Simulation summary

According to PBEsol, VScB<sub>4</sub> [P6/mmm, #191] has a ΔE<sub>f</sub> of -0.9 eV per atom.
According to r2SCAN, Ta<sub>6</sub>Sc<sub>30</sub>N<sub>35</sub>S [Cm, #8] (no spin) has a ΔE<sub>f</sub> of -2.0 eV per atom.
At the r2SCAN level, CuZn2AlSe4 [I-4] shows a net spin moment of 0.0 μ_B/atom.
According to r2SCAN, monoclinic Pt<sub>2</sub>LaGe<sub>2</sub> [P2<sub>1</sub>/c, #14] has a ΔE<sub>f</sub> of -1.0 eV per atom.
At the r2SCAN level, Ba4Sn11NbO16 [Pm] shows a volume of 19 Å³/atom.
At the r²SCAN+rVV10 level, Ba9Y2Si6O24 [R-3] shows a density ρ of 5.13 g/cm^3, a formation energy ΔE<sub>cp</sub> relative to the most competing phases of 9 meV atom⁻¹ and an atomisation energy per atom of 6.46 eV per atom.
At the HSE06, as a correction to r²SCAN+rVV10 level, the (010) CdMg<sub>2</sub>S<sub>3</sub> surface [Cc, #9] (atoms: as cut, against: GaAs) shows a HSE06-calculated ionization energy (IE) of 5.99 eV and a HSE06 electron affinity of 2.35 eV.
According to r2SCAN, Lu<sub>2</sub>Dy<sub>3</sub>Se<sub>7</sub> [C2/m, #12] has a ΔE<sub>f</sub> of -2.1 eV per atom.
According to r2SCAN, Na<sub>4</sub>Ge<sub>2</sub>Si<sub>3</sub>O<sub>12</sub> [R-3c, #167] has a ΔE<sub>f</sub> of -2.4 eV per atom.
At the r²SCAN+rVV10 level, the (131) In<sub>2</sub>Sc surface [Cmmm, #65] shows a work function of 4.1 eV.
According to r2SCAN, the (0001) Ir<sub>3</sub>Ru<sub>4</sub> surface [P6<sub>3</sub>/m, #176] (remark: on (0001), O next to Ru, H to Ir) has a dissociation barrier of adsorbed H<sub>2</sub>O (r2SCAN) of 0.80 eV, an E<sub>a</sub>(H<sub>2</sub>O(g) dissociative adsorption, r2SCAN) of 0.15 eV, a r2SCAN final-state (FS) energy of H<sub>2</sub>O split into neighbouring adsorbates of -1.03 eV and a TS energy for H<sub>2</sub>O bond scission calculated with the r2SCAN meta-GGA of 0.152 eV.
According to r2SCAN, Sr<sub>2</sub>MgAs<sub>2</sub>O<sub>8</sub> [P2<sub>1</sub>/c, #14] has a net spin moment of 0.0 μ_B/atom.
According to r2SCAN, the (0001) GdLi<sub>3</sub>As<sub>2</sub> surface [P-3m1, #164] (remark: may be polar) has a surface energy of 0.8 J/m².
At the HSE06 level, Bi<sub>16</sub>SnO<sub>40</sub>S<sub>7</sub> [P1, #1] shows a volume of 15 Å³/atom.
At the r²SCAN+rVV10 level, BiSnLa [P4/nmm, #129] shows a net spin moment of 0.0 μ_B/atom.
At the r²SCAN+rVV10, against HSE06's band edges level, a Cr atom occupying an In lattice site in InHg<sub>2</sub>AgS<sub>4</sub> [Cm, #8] shows a donor level below the CBM of 0.26 eV, a deepest defect energy level (above the VBM or below the CBM, whichever is closer) of 0.26 eV, a defect-related photoluminescence (PL) peak energy of 0.21 eV and a classical capture barrier height in the configuration coordinate diagram of 0.05 eV.